formula; space group; theory; electron effective mass m* [m_0]
tetragonal BaCu2F8; I422, no. 97; DFT (r2SCAN); 13.00
monoclinic CdP2 (cadmium diphosphide); P2_1/c, no. 14; DFT (r2SCAN); 0.28
orthorhombic Ni(O2)2F2; Pca2_1, no. 29; r2SCAN+rVV10; 28.00
rhombohedral Li4PmTb3Te8; R-3m, no. 166; r2SCAN+rVV10; 0.41
monoclinic Na2CaNpCl8; P2/m, no. 10; r2SCAN+rVV10; 15.00
MgTi2(PO4)3; R-3c; r2SCAN+U; 15.00
monoclinic Ca2CoNbO6; P2_1/c, no. 14; r2SCAN+U; 0.79
triclinic C4H8N10O6; P-1, no. 2; r2SCAN+rVV10; 15.00
orthorhombic BaZnS2; Pnma, no. 62; r2SCAN+rVV10; 0.52
C13H16N2O3Pd; P-1; r2SCAN+rVV10; 6.50
monoclinic ZnMnGa4S8; C2, no. 5; DFT (r2SCAN); 0.38
monoclinic SnNbO4; Cm, no. 8; DFT (r2SCAN); 2.00
hexagonal CaAs2O6; P6_3/mcm, no. 193; DFT (r2SCAN); 0.52
monoclinic ordered In0.5Ga0.5Br2; P2/c, no. 13; r2SCAN+rVV10; 0.69
monoclinic C10H16N6O6; P2_1/c, no. 14; r2SCAN+rVV10; 15.00
monoclinic NaSc(SO4)2; C2/m, no. 12; DFT (r2SCAN); 3.20